DFT results

Calculations on FePd<sub>6</sub>Zn<sub>2</sub> (P4<sub>2</sub>/mnm, #136) with r²SCAN with spin–orbit coupling yield a MAE per unit volume of 0.21 MJ/m³, a magneto-crystalline anisotropy energy E<sub>MCA</sub> of 0.17 meV per magnetic atom, an anisotropy field B<sub>a</sub> of 1.4 T, a magnetic hardness parameter √(K/(μ₀M_s²)) of 1.37, a theoretical (BH)_max of 28 kJ/m³ and a spin magnetization of 0.38 T.

With r²SCAN+rVV10, we obtain for the 121Sb Mössbauer spectrum of Ba4GaSb4 (P42/nmc) a δ(Sb) relative to InSb of 0.53 mm/s, a Mössbauer quadrupole coupling of antimony of -10.19 mm/s, an antimony electric field gradient (V<sub>zz</sub>) of 23.2 ×10²¹ V/m² and an asymmetry parameter η of the Sb EFG tensor of 0.21.